anisotropic Eliashberg theory in r2SCAN gives Ba<sub>3</sub>Sn<sub>2</sub>N<sub>2</sub> (space group P2<sub>1</sub>/m, #11) an anisotropic Migdal–Eliashberg critical temperature T<sub>c</sub> calculated with r²SCAN of 0.0 K.

When La3Rh4Ge4 (Immm) is measured, the density is 8.32 g/cm³ (U3Ni4Si4 type). GGA-PBEsol predicts that La<sub>3</sub>Rh<sub>4</sub>Ge<sub>4</sub> (space group Immm, #71) has a crystallographic density D<sub>x</sub> of 8.47 g/cm^3, an energy relative to the most stable decomposition products of -1 meV atom⁻¹ and a DOS(E<sub>F</sub>) of 0.50 per eV per atom.

r2SCAN+rVV10 gives HgSbP (space group P3m1, #156) an atomic volume of 23.9 Å³ per atom.

r²SCAN predicts that Sc<sub>3</sub>Fe<sub>2</sub>Si<sub>3</sub> (space group Cmcm, #63) has a bulk modulus of 110 GPa.

rev-vdW-DF2 predicts that Pb<sub>2</sub>Sn<sub>2</sub>As<sub>3</sub> (space group R-3m, #166) has a magnetic moment of 0.00 Bohr magnetons per atom.

r2SCANh gives ZnAlAsS (space group Pmn21) a ΔE<sub>f</sub> of -0.83 eV per atom.

r²SCAN predicts that Cr<sub>3</sub>GaN (space group P-4m2, #115) has a crystallographic density D<sub>x</sub> of 6.35 g/cm^3, an energy relative to the most stable decomposition products of 41 meV atom⁻¹, an atomisation energy per atom of 3.97 eV per atom and a DOS(E<sub>F</sub>) of 0.48 per eV per atom.

r²SCAN predicts that Nb<sub>3</sub>AuZn(111) (space group P2<sub>1</sub>3, #198) has a surface energy of 2.14 J m⁻².

HSE06 predicts that Zr3Ni3Sb4 (space group I-43d) has a ΔE<sub>f</sub> of -0.81 eV per atom.

r²SCAN predicts that Al3O3(PO4) (space group R3m) has an atomic volume of 10.1 Å³ per atom.

r²SCAN gives Mn3Pt12Ga (space group Im-3m) a shear modulus of 78 GPa and a modulus of elasticity in tension of 211 GPa.

phonons at Γ and the response to a field (r2SCAN+rVV10) predicts that ordered In<sub>0.5</sub>Al<sub>0.5</sub>Sb (space group I-42d, #122) (temperature: 900, bands: hse06, carriers: holes, doping: 19) has a static dielectric constant ε<sub>s</sub> (AMSET input) of 13.8 and a ħω_po of 24 meV.